compound	symmetry	case	functional	result	experiment
Ba₁₆Mo₈O₄₈PrSc₇	#69	-	r2SCAN+U	mass per unit volume 6.19 g/cm³; signed distance to the hull of all other phases (positive above) 9 meV atom⁻¹	-
AgB₂₄O₄₈Sc₇	#1	-	r²SCAN	mass per unit volume 2.63 g/cm³; signed distance to the hull of all other phases (positive above) 58 meV atom⁻¹; energy of cohesion 6.69 eV/atom	-
InRhTh	#189	-	r²SCAN	mass per unit volume 11.02 g/cm³; signed distance to the hull of all other phases (positive above) -41 meV atom⁻¹; energy of cohesion 5.45 eV/atom; total density of states (TDOS) at E_F 0.69 per eV per atom	-
Cd3Te2S	P3m1	-	r2SCAN+rVV10	mass per unit volume 5.54 g/cm³; signed distance to the hull of all other phases (positive above) 45 meV atom⁻¹; energy of cohesion 2.57 eV/atom	-
ScCo2Si2	I4/mmm	-	r²SCAN	mass per unit volume 5.43 g/cm³; signed distance to the hull of all other phases (positive above) -58 meV atom⁻¹; energy of cohesion 5.27 eV/atom; total density of states (TDOS) at E_F 0.42 per eV per atom	-
GeLiSbSe₃	#4	-	r2SCAN+rVV10	mass per unit volume 5.20 g/cm³; signed distance to the hull of all other phases (positive above) 36 meV atom⁻¹; energy of cohesion 3.30 eV/atom	-
BrCdSb	#11	-	rev-vdW-DF2	mass per unit volume 5.65 g/cm³; signed distance to the hull of all other phases (positive above) 42 meV atom⁻¹	-
ZnBeTe2	Pna21	-	r2SCAN+rVV10	mass per unit volume 5.43 g/cm³; signed distance to the hull of all other phases (positive above) 10 meV atom⁻¹; energy of cohesion 3.12 eV/atom	-
AsHoSe	#62	-	r²SCAN	mass per unit volume 8.03 g/cm³; signed distance to the hull of all other phases (positive above) -37 meV atom⁻¹; total density of states (TDOS) at E_F 0.01 per eV per atom	-
CMn₁₆O₄₈Si₁₅	#1	-	r2SCAN+U	mass per unit volume 3.76 g/cm³; signed distance to the hull of all other phases (positive above) 23 meV atom⁻¹	-
Si₄TaZr₅	#83	-	r²SCAN	mass per unit volume 6.85 g/cm³; signed distance to the hull of all other phases (positive above) 7 meV atom⁻¹; energy of cohesion 6.41 eV/atom; total density of states (TDOS) at E_F 0.58 per eV per atom	-
BiO₂Y₂	#139	-	r2SCAN+rVV10	mass per unit volume 6.97 g/cm³; signed distance to the hull of all other phases (positive above) -67 meV atom⁻¹; energy of cohesion 6.36 eV/atom; total density of states (TDOS) at E_F 0.12 per eV per atom	-
Cu₂HfSe₅Sr₂	#12	-	r2SCAN+rVV10	mass per unit volume 6.34 g/cm³; signed distance to the hull of all other phases (positive above) 4 meV atom⁻¹; energy of cohesion 4.70 eV/atom	-
Ni₂Sc₂Sn	#127	-	BEEF-vdW	mass per unit volume 6.25 g/cm³; signed distance to the hull of all other phases (positive above) -26 meV atom⁻¹; total density of states (TDOS) at E_F 0.75 per eV per atom	-
C₂CoNd	#9	-	r²SCAN	mass per unit volume 7.31 g/cm³; signed distance to the hull of all other phases (positive above) -88 meV atom⁻¹; total density of states (TDOS) at E_F 0.19 per eV per atom	-
BiSnO2Cl	Cmcm	-	r2SCAN+rVV10	mass per unit volume 7.28 g/cm³; energy of cohesion 4.05 eV/atom	-
B₂Cu₂S₃Se	#5	-	r2SCAN+rVV10	mass per unit volume 4.61 g/cm³; signed distance to the hull of all other phases (positive above) 17 meV atom⁻¹; energy of cohesion 4.49 eV/atom	-
CO₃Y₄	#13	-	r²SCAN	mass per unit volume 5.95 g/cm³; signed distance to the hull of all other phases (positive above) 41 meV atom⁻¹; energy of cohesion 6.64 eV/atom; total density of states (TDOS) at E_F 0.25 per eV per atom	-
hexagonal lithium zinc antimonide	-	-	r2SCAN+rVV10	mass per unit volume 5.37 g/cm³; signed distance to the hull of all other phases (positive above) -53 meV atom⁻¹; energy of cohesion 2.46 eV/atom	density = 5.222 g/cm³ (GaGeLi type)
Sc2MgHf	P-6m2	-	r²SCAN	mass per unit volume 5.08 g/cm³; signed distance to the hull of all other phases (positive above) 55 meV atom⁻¹; energy of cohesion 4.00 eV/atom; total density of states (TDOS) at E_F 1.09 per eV per atom	-
Lu₃NbO₇	#20	-	r²SCAN	mass per unit volume 8.65 g/cm³; signed distance to the hull of all other phases (positive above) 31 meV atom⁻¹; energy of cohesion 7.17 eV/atom	-
BCeCo₄	#191	-	r²SCAN	mass per unit volume 8.66 g/cm³; signed distance to the hull of all other phases (positive above) 40 meV atom⁻¹; energy of cohesion 5.03 eV/atom; total density of states (TDOS) at E_F 0.84 per eV per atom	-
CdMoN₂	#186	-	r2SCAN+rVV10	mass per unit volume 8.31 g/cm³; signed distance to the hull of all other phases (positive above) 123 meV atom⁻¹; energy of cohesion 4.48 eV/atom; total density of states (TDOS) at E_F 0.13 per eV per atom	-
Bi₃InTe₆	#166	-	r2SCAN+rVV10	mass per unit volume 7.31 g/cm³; signed distance to the hull of all other phases (positive above) 16 meV atom⁻¹; energy of cohesion 2.80 eV/atom; total density of states (TDOS) at E_F 0.01 per eV per atom	-
Hg₅Se₄Te	#156	-	GGA-PBEsol	mass per unit volume 8.02 g/cm³; signed distance to the hull of all other phases (positive above) 16 meV atom⁻¹; total density of states (TDOS) at E_F 0.04 per eV per atom	-
AlCo₂Y₂	#71	-	r2SCAN+rVV10	mass per unit volume 5.74 g/cm³; signed distance to the hull of all other phases (positive above) 13 meV atom⁻¹; energy of cohesion 4.75 eV/atom; total density of states (TDOS) at E_F 0.72 per eV per atom	-
PbBiO(AsO4)	C2/m	-	r²SCAN	mass per unit volume 7.87 g/cm³; signed distance to the hull of all other phases (positive above) 14 meV atom⁻¹; energy of cohesion 4.19 eV/atom	-
hcp zinc	#194	non-spin-polarized	r2SCAN+rVV10	mass per unit volume 7.71 g/cm³; energy of cohesion 1.68 eV/atom; total density of states (TDOS) at E_F 0.177 per eV per atom	Zn (hcp, P63/mmc): cohesive energy = 1.35 eV per atom; Zn (hexagonal close-packed, P63/mmc): density = 7.14 g/cm³
CuGaMg₂Se₄	#121	-	r2SCAN+rVV10	mass per unit volume 4.35 g/cm³; signed distance to the hull of all other phases (positive above) 42 meV atom⁻¹; energy of cohesion 3.68 eV/atom	-
celestine (SrSO4)	Pnma	-	r²SCAN	mass per unit volume 3.96 g/cm³; energy of cohesion 5.11 eV/atom	density = 3.955 g/cm³ (celestine, single crystal, 293 K)
As₈F₄₈N₈PoS₁₅	#8	-	rev-vdW-DF2	mass per unit volume 2.96 g/cm³; signed distance to the hull of all other phases (positive above) 106 meV atom⁻¹	-
WIr2Zn	Pmm2	-	r²SCAN	mass per unit volume 18.16 g/cm³; signed distance to the hull of all other phases (positive above) 214 meV atom⁻¹; energy of cohesion 6.04 eV/atom; total density of states (TDOS) at E_F 0.69 per eV per atom	-